Simulation summary

With DFT-PBEsol, we obtain for neutral interstitial As (Asᵢ) in lautite (CuAsS) (24-atom supercell, elemental reference states) an energy of formation of 2.2 eV.
Calculations on the neutral N interstitial (Nᵢ) in tetragonal SrAuSi₃ (I4mm, tetragonal) (+0.75% biaxial strain in the (001) plane of the ordered structure, 25-atom supercell, referenced to the pure elements) with DFT (LDA) (remark: doubtful: it includes the strain energy of another functional's geometry) yield an energy of formation of -0.7 eV.
Calculations on a neutral vacant Ni site (Va_Ni) (site 2 of 2) in orthorhombic CoNi₃Si₈ (Cmmm, orthorhombic) (24-atom supercell, elemental reference states) with DFT-PBEsol yield an energy of formation of 2.6 eV.
With PET-MAD-S 1.6 (machine-learned potential), we obtain for a neutral vacant Ti site (Va_Ti) (site 1 of 3) in tetragonal Ti₅NbRu₆ (I4/mmm, tetragonal) (24-atom supercell, elemental reference states) an energy of formation of 3.6 eV.
Calculations on a neutral Rh-on-Zn antisite in ZnRh2O4 (Fd-3m) (56-atom cell, from the pure elements) with SevenNet-l3i5 (machine-learned potential) yield an energy of formation of 3.3 eV.
With PET-MAD-S 1.6+D3(BJ) (machine-learned potential), we obtain for a neutral vacant As site (Va_As) (next to 3 Al and 1 Ga) in tetragonal GaAl₄As₅ (I4̄, tetragonal) (30-atom supercell, elemental reference states) an energy of formation of 4.1 eV.
With DFT-PBEsol, we obtain for a neutral vacant Cu site (Va_Cu) (site 2 of 2) in monoclinic Cu₂InAlO₄ (P2/m, monoclinic) (32-atom supercell, elemental reference states) an energy of formation of 1.4 eV.
Calculations on a neutral vacant O site (Va_O) (site 2 of 8) in monoclinic MgZnO₂ (Cm, monoclinic) (32-atom supercell, elemental reference states) with DFT-PBE yield an energy of formation of 5.3 eV.
With DFT (LDA), we obtain for a neutral vacant Ge site (Va_Ge) (site 6 of 9) in monoclinic Ge₉Si (Cm, monoclinic) (supercell of 30 atoms, under silicon-rich conditions) (remark: doubtful) an energy of formation of 2.0 eV.
With SevenNet-l3i5 (machine-learned potential), we obtain for a neutral vacant O site (Va_O) (site 2 of 2) in rhombohedral InGa₃O₆ (R3, rhombohedral) (40-atom supercell, elemental reference states) an energy of formation of 4.1 eV.
Calculations on a neutral vacant N site (Va_N) (next to 4 Ga and 2 Ti) in cubic TiGa₃N₄ (Pm3̄m, cubic) (32-atom supercell, elemental reference states) with SevenNet-l3i5 (machine-learned potential) yield an energy of formation of 1.8 eV.
With MACE-MPA-0 (machine-learned potential), we obtain for a neutral Zn-on-Cd antisite defect (Zn_Cd) in trigonal CdZn₃O₄ (P3m1, trigonal) (32-atom supercell, elemental reference states) an energy of formation of -1.0 eV.
With DFT-PBEsol, we obtain for a neutral vacant Au site (Va_Au) (site 1 of 4) in rhombohedral Au₃Ag (R3̄m, rhombohedral) (supercell of 32 atoms, under gold-rich conditions) an energy of formation of 0.5 eV.
With DFT-r2SCAN, we obtain for a neutral vacant Hf site (Va_Hf) in monoclinic HfTiO₄ (C2/m, monoclinic) (36-atom supercell, elemental reference states) (remark: doubtful: it includes the strain energy of another functional's geometry) an energy of formation of 15.0 eV.
Calculations on neutral interstitial S (Sᵢ) in trigonal Hf₂SSe₃ (P3m1, trigonal) (biaxially strained by -2% in the (0001) plane, supercell of 24 atoms, pure-element chemical potentials) with vdW-DF-cx (remark: doubtful) yield an energy of formation of 1.2 eV.
With DFT (LDA), we obtain for a neutral Ga-on-Se antisite defect (Ga_Se) in trigonal Ga₄SeS₃ (P3m1, trigonal) (biaxially strained by -0.8% in the (0001) plane, supercell of 32 atoms, pure-element chemical potentials) (remark: doubtful: it includes the strain energy of another functional's geometry) an energy of formation of 3.1 eV.
With DFT-PBE, we obtain for a neutral C vacancy in Ti3CN2 (P-3m1) (24-atom cell, from the pure elements) an energy of formation of 1.1 eV.
Calculations on a neutral vacant P site (Va_P) in rhombohedral B₂NP (R3m, rhombohedral) (28-atom supercell, elemental reference states) with WC (remark: doubtful: it includes the strain energy of another functional's geometry) yield an energy of formation of 2.3 eV.
With DFT-r2SCAN, we obtain for a neutral vacant C site (Va_C) in orthorhombic CSi₇ (Amm2, orthorhombic) (supercell of 32 atoms, under carbon-rich conditions) (remark: doubtful: it includes the strain energy of another functional's geometry) an energy of formation of 1.4 eV.
Calculations on a neutral vacant O site (Va_O) in quartz (SiO₂) (P3₁21, trigonal) (supercell of 27 atoms, under oxygen-rich conditions) with DFT (LDA) (remark: doubtful: it includes the strain energy of another functional's geometry) yield an energy of formation of 5.7 eV.
With DFT-PBE, we obtain for a neutral Ti vacancy in HfZr2TiN2 (Amm2) (24-atom cell, from the pure elements) an energy of formation of 3.4 eV.
Calculations on a neutral vacant N site (Va_N) in tetragonal Ti₂CN (P4/mmm, tetragonal) (biaxially strained by +1% in the (001) plane, supercell of 32 atoms, pure-element chemical potentials) with MACE-MPA-0 (machine-learned potential) yield an energy of formation of 3.1 eV.
Calculations on a neutral N interstitial in PtTe (R-3m) (28-atom cell, Te-rich) with PET-OMat-S (machine-learned potential) yield an energy of formation of 2.8 eV.
With PET-OMat-S (machine-learned potential), we obtain for a neutral Mg vacancy in wurtzite MgO (P63mc) (36-atom cell, Mg-rich) an energy of formation of 8.4 eV.
With DFT-PBE, we obtain for a neutral vacant Al site (Va_Al) in rhombohedral GaAlNP (R3m, rhombohedral) (28-atom supercell, elemental reference states) an energy of formation of 3.2 eV.
Calculations on a neutral H vacancy in Sr2AsH (P4/mmm) (32-atom cell, from the pure elements) with DFT-PBEsol yield an energy of formation of 1.3 eV.
Calculations on a neutral vacant S site (Va_S) in rock salt PbS (supercell of 32 atoms, under sulfur-rich conditions) with DFT-PBE (remark: doubtful) yield an energy of formation of 2.2 eV.
With DFT-PBE, we obtain for a neutral vacant Te site (Va_Te) in tetragonal CuBiOTe (P4/nmm, tetragonal) (32-atom supercell, elemental reference states) an energy of formation of 2.1 eV.
With DFT-PBE, we obtain for a neutral vacant Si site (Va_Si) in hexagonal LuSi₂ (P6/mmm, hexagonal) (supercell of 36 atoms, under silicon-rich conditions) an energy of formation of -0.8 eV.
Calculations on a neutral Hf vacancy in rock-salt HfC (Fm-3m) (32-atom cell, C-rich) with DFT-r2SCAN (remark: doubtful: it includes the strain energy of another functional's geometry) yield an energy of formation of 7.2 eV.
With DFT (LDA), we obtain for a neutral vacant O site (Va_O) (next to 2 Hf and 1 Sn) in orthorhombic SnHfO₄ (Cmmm, orthorhombic) (24-atom supercell, elemental reference states) (remark: doubtful: it includes the strain energy of another functional's geometry) an energy of formation of 5.1 eV.
Calculations on a neutral H interstitial in Hf6C5 (C2/m) (33-atom cell, C-rich) with DFT-PBEsol yield an energy of formation of -0.9 eV.